Computed values

1. Cd₂ZnHg₅S₆Se₂ [P1, No. 1]: PBEsol mean bond length at the Hg site for 4-fold coordination 2.580 angstrom
2. Cu2ZnHg3B2Se8 [C2]: r2SCAN mean bond length at the Hg site for 4-fold coordination 2.691 angstrom, mean bond length at the Zn site for 4-fold coordination 2.483 angstrom
3. MgHgS2 [Cm]: r2SCAN mean bond length at the Hg site for 4-fold coordination 2.569 angstrom
4. Mg₂ZnHgSe₄ [Cm, No. 8]: PBEsol mean bond length at the Hg site for 4-fold coordination 2.643 angstrom, mean bond length at the Zn site for 4-fold coordination 2.472 angstrom
5. AgHg₂GaS₂Se₂ [Cm, No. 8]: PBEsol mean bond length at the Hg site for 4-fold coordination 2.627 angstrom
6. Cd2Zn3HgS3Se3 [Cm]: r2SCAN mean bond length at the Hg site for 4-fold coordination 2.602 angstrom, mean bond length at the Zn site for 4-fold coordination 2.416 angstrom
7. CdHg₃SSe₃ [Amm2, No. 38]: r2SCAN mean bond length at the Hg site for 4-fold coordination 2.656 angstrom
8. MgHgZnCdS₄ [Cm, No. 8]: PBEsol mean bond length at the Hg site for 4-fold coordination 2.550 angstrom, mean bond length at the Mg site for 4-fold coordination 2.435 angstrom
9. Ag₃Cd₂HgP₃S₁₂ [C2, No. 5]: r2SCAN mean bond length at the Hg site for 4-fold coordination 2.575 angstrom, mean bond length at the Cd site for 4-fold coordination 2.552 angstrom
10. Cd3HgTe4 [Amm2]: PBEsol mean bond length at the Hg site for 4-fold coordination 2.829 angstrom
11. AgCdHgAlS₄ [Ama2, No. 40]: HSE06 mean bond length at the Hg site for 4-fold coordination 2.623 angstrom
12. Cd₄ZnHgS₃Te₃ [Cm, No. 8]: HSE06 mean bond length at the Hg site for 4-fold coordination 2.693 angstrom, mean bond length at the Zn site for 4-fold coordination 2.512 angstrom